Simulation summary

Calculations on Be on Si's site in Ti5Si3 (P63/mcm) with PBEsol on r2SCAN geometries (remark: not checked against measurements) yield a Be impurity formation energy, referenced to bulk Be and bulk Si of 2.15 eV.

With RPBE ΔSCF on r2SCAN+rVV10 geometries, we obtain for a surface Co atom (bonded to 9 Co, and to Cl and W of the adsorbate; 0.2 Å above the adsorbate-free surface's top heavy atom; one of 3 alike) beside intact adsorbed WCl5 on bare Co(0001) (coverage 1.19 per nm²) (remark: its lab check passed, but had no case like this; about the mean of a spin-split line) a Co 2p3/2 CLS relative to the substrate component of -0.14 eV.

With ωB97M-V//ωB97X-D3(BJ), we obtain for the gas-phase reaction MoCp2 + Si(OH)(NH2)3 → MoH(OSi(NH2)3)Cp2 (second reactant: a molecular model of a silanol on nitride; surface modeled: silicon nitride) (remark: not checked against measurements) a molar reaction enthalpy ΔrH at T = 298 K of -85.3 kJ mol⁻¹, a ΔGr at 1 bar and 100 °C of -6.9 kJ mol⁻¹, a ΔGr at 1 bar and 200 °C of 14.4 kJ mol⁻¹, a ΔGr at 1 bar and 300 °C of 35.7 kJ mol⁻¹ and a ΔGr at 1 bar and 400 °C of 56.9 kJ mol⁻¹.

With rev-vdW-DF2, we obtain for an ordered monolayer of the carboxylic acid C13H23F3O2 (R-COOH → RCOO* + ½ H2, R = 12,12,12-trifluorododecyl) on (110) face of bare tantalum (4.35 molecules/nm², 1 per cell) (remark: not checked against measurements) a WF of the uncoated surface of 4.98 eV.

Calculations on an Al vacancy near the interface of SiO2 on the polar faces of Al0.25Ga0.75N (5.8 Å into the Al0.25Ga0.75N from interface 1, the metal face, (0001), of Al0.25Ga0.75N against SiO2, at a site bonded to 4 N) with HSE (remark: one site in one model; a broken-symmetry spin state) yield a total spin moment in charge state +1 of 0.00 μ_B, a R_min(N-N) across the vacancy (charge +1) of 3.50 Å and a maximum on-site spin moment from Hirshfeld partitioning, on N, charge state +1 of -0.76 μ_B.

With HSE06//r2SCAN+rVV10, we obtain for the clean (10-10) surface of GaN following HBr adsorption to a coverage of 2.0 molecules/nm² (0.99 nm² supercell) a modification-induced vacuum level shift, measured against the potential deep inside the slab of 0.84 eV.

Calculations on a freestanding 1.13-nm-thick (11-20)-oriented thin film of MoP (P-6m2) (7 atomic planes, ordered array of 5.6 Cl adatoms per nm² on the upper surface) with PBEsol on rescaled r2SCAN geometries (remark: functionals differ widely on its moments) yield a DOS at EF per conductor atom of 0.839 states/(eV atom).

Calculations on the band of the O-H stretch of OH bonded to Si (one mode per cell) at the reacting site before the step O-Ru(C5H5)* + HCOOH → O-Ru(O2CH)* + CpH (earlier: RuCp2 binds at O-H and loses Cp as CpH) on α-cristobalite SiO2(101) with 4.9 single silanols per nm² (1.6 nm² cell) with GGA-PBEsol (remark: such values missed their lab check in r2SCAN+rVV10) yield a harmonic vibrational frequency of 3611 cm-1.